Simulation summary

| formula | space group | method | result |
|---|---|---|---|
| La$_2$PtIn$_8$ | P4/mmm, #123 | r2SCAN meta-GGA | plasma energy 4.29 eV; √⟨v_F²⟩ 6.81 ×10⁵ m/s; ρλ 19.6 ×10⁻¹⁶ Ω m²; minimum plasma frequency 3.06 eV; highest plasma frequency ω$_p$ in any direction 4.78 eV; figure of merit ρλ along the optimal transport axis 16.2 ×10⁻¹⁶ Ω m² |
| Ca$_3$SbP | R3c, #161 | r2SCAN+rVV10 shifted to the HSE06 gap | computed optical absorption onset relative to E$_g$ 0.08 eV; direct-transition absorption onset at α = 10 × 10⁴ cm⁻¹ 2.46 eV; direct optical absorption coefficient α at λ = 589 nm 1.2 per μm; limiting efficiency of a 0.5-micrometre-thick solar cell based on the direct absorption spectrum 20.4 % |
| Pd$_2$NiGa | Fm$\bar{3}$m, #225 | r2SCAN meta-GGA | wavelength of the reflectance dip 620 nm; reflectance R(λ$_{dip}$) 43 % |
| Ba$_5$Co$_5$O$_{13}$Cl | C2/m, #12 | r2SCAN+U | average Bader charge of Ba 1.60 e; average Bader charge of Co 1.58 e; average Bader charge of Cl -0.80 e; average Bader charge of O -1.16 e |
| CaAu2P | Cm | r2SCAN meta-GGA | EFG V$_{zz}$ (Ca) -0.39 ×10²¹ V/m²; calcium electric field gradient (EFG) asymmetry parameter 0.67; magnitude of the Ca quadrupole coupling constant 0.380 MHz; highest NQR transition frequency for Ca 0.078 MHz; EFG V$_{zz}$ (P) 2.32 ×10²¹ V/m²; phosphorus electric field gradient (EFG) asymmetry parameter 0.07 |
| Li$_3$MnSbO$_6$ | C2, #5 | r2SCAN+U | distance to the convex hull 46 meV per atom; density 4.46 g/cm³; formation energy with SOC -2.032 eV per atom |
| Ti$_3$NiIr$_2$GaAl$_2$ | Amm2, #38 | r2SCAN meta-GGA | elastic constant C$_{11}$ 278 GPa; elastic constant C$_{12}$ 125 GPa; elastic constant C$_{13}$ 118 GPa; elastic constant C$_{22}$ 314 GPa; elastic constant C$_{23}$ 142 GPa; elastic constant C$_{33}$ 314 GPa |
| KCuMnS$_2$ | Cmme, #67 | r2SCAN meta-GGA | electron DOS effective mass 1.9 mₑ; conduction band effective density of states N$_c$ at 300 K 6.4e+19 cm^-3; CB1–CB2 separation within the CBM spin channel 0.00 eV; hole eff. mass 1.7 mₑ; hole DOS mass m$_{dh}$ 1.5 mₑ; effective density of states for holes at T = 300 K 4.8e+19 cm^-3 |
| Y3Ni4Al2 | C2/m | r2SCAN meta-GGA | elastic constant C$_{11}$ 129 GPa; elastic constant C$_{12}$ 73.8 GPa; elastic constant C$_{13}$ 75.9 GPa; elastic constant C$_{22}$ 168 GPa; elastic constant C$_{23}$ 83.2 GPa; elastic constant C$_{33}$ 149 GPa |
| Li$_4$FeSbTe$_2$O$_{12}$ | P1, #1 | r2SCAN+U | electron DOS effective mass 0.68 mₑ; conduction band effective density of states N$_c$ at 300 K 1.4e+19 cm^-3; CB1–CB2 separation within the CBM spin channel 0.42 eV; hole eff. mass 6.5 mₑ; hole DOS mass m$_{dh}$ 9.2 mₑ; effective density of states for holes at T = 300 K 7e+20 cm^-3 |
| Sr2Pt4Zn3Ga | P-4m2 | r2SCAN meta-GGA | computed energy gap including spin-orbit interaction 0.00 eV |
| AgH$_3$C$_5$O$_3$S | P$\bar{1}$, #2 | r2SCAN meta-GGA | O 2p electron count per atom (filled states) 4.9; band center ε_2p − E$_{VBM}$ of occupied O states -3.60 eV; S 3p electron count per atom (filled states) 1.5; band center ε_3p − E$_{VBM}$ of occupied S states -7.16 eV |
| ordered InTe$_{0.75}$Se$_{0.25}$ | P2/c, #13 | r2SCAN+rVV10 | elastic constant C$_{44}$ 20.5 GPa; elastic constant C$_{55}$ 17.9 GPa; elastic constant C$_{66}$ 16.7 GPa; elastic constant C$_{15}$ -2.8 GPa; elastic constant C$_{25}$ 2.6 GPa; elastic constant C$_{35}$ 1.4 GPa |
| UO$_2$(SeO$_3$) | P2$_1$/m, #11 | r2SCAN+rVV10 | CBM effective mass 40.00 mₑ |
| CrAmCmHfO$_6$ | F$\bar{4}$3m, #216 | r2SCAN+U | absolute local spin moment on Cr including SOC 2.33 μB; absolute local spin moment on Am including SOC 6.21 μB; magnitude of the Cm spin magnetic moment with spin-orbit coupling 6.43 μB; total spin magnetic moment with spin-orbit coupling 2.98 μB per formula unit |
| HfNiPdSn | F$\bar{4}$3m, #216 | r2SCAN meta-GGA | Sn 5s electron count per atom (filled states) 1.3; centre of gravity of the occupied Sn 5s states with respect to the Fermi energy -8.76 eV; Sn 5p electron count per atom (filled states) 3.1; centre of gravity of the occupied Sn 5p states with respect to the Fermi energy -3.96 eV |